Computed values

| compound | space group | method | remark | total magnetic moment per atom [Bohr magnetons per atom] |
|---|---|---|---|---|
| CoZnSr$_2$O$_4$ | P3$_1$21, no. 152 | r2SCAN+U | - | 0.00 |
| V2ZnSn2 | Pm | r²SCAN | - | 0.01 |
| AlIr$_5$Zr$_2$B$_2$ | P4/mbm, no. 127 | r²SCAN | - | 0.00 |
| InAuPbO$_5$ | P3m1, no. 156 | r2SCAN+rVV10 | - | 0.00 |
| Zn$_3$Mn | P6$_3$/mmc, no. 194 | r²SCAN | - | 0.91 |
| VZnCuO$_4$ | I2$_1$2$_1$2$_1$, no. 24 | r2SCAN+U+rVV10 | - | 0.00 |
| OsMn$_6$Tc | P$\bar{6}$m2, no. 187 | PBEsol | - | 0.00 |
| hexagonal zinc selenide | - | HSE06 | - | 0.00 |
| Ge$_3$MoN$_3$ | P6$_3$/mmc, no. 194 | r²SCAN | - | 0.00 |
| HgPd$_2$Ni | P4/mmm, no. 123 | r²SCAN | - | 0.00 |
| rhombohedral Bi2IrO6 | R-3 | r²SCAN | - | 0.00 |
| GaCu$_2$Ba$_3$ | P6$_3$/mcm, no. 193 | r²SCAN | the magnetic order is undecided | 0.06 |
| LiKO$_2$ | Cmme, no. 67 | r²SCAN | - | 0.00 |
| TiHf | Pm$\bar{3}$m, no. 221 | PBEsol | - | 0.00 |
| RbBaNiIrO6 | R-3m | r²SCAN | the magnetic order is undecided | 0.40 |
| Ir$_2$FeMn$_3$ | P1, no. 1 | r²SCAN | the magnetic order is undecided | 0.00 |
| Zn$_8$Cd$_{14}$Ag$_{22}$S$_9$ | Amm2, no. 38 | r2SCAN+rVV10 | - | 0.00 |
| Ga$_4$Fe$_3$Ge$_3$ | Im$\bar{3}$m, no. 229 | r²SCAN | - | 0.00 |
| SnZn$_2$Zr$_2$ | P6$_3$/mmc, no. 194 | r²SCAN | - | 0.00 |
| WZn$_2$O$_5$ | C2/c, no. 15 | r²SCAN | - | 0.00 |
| KSiNH$_4$F$_{14}$ | P1, no. 1 | r²SCAN | - | 0.00 |
| SnCdLu$_6$O$_{12}$ | C2/c, no. 15 | HSE06 | - | 0.00 |
| CuBe4Zn3P5 | Imm2 | r²SCAN | - | 0.00 |
| Co2InAlO6 | C2 | r2SCAN+U | - | 0.00 |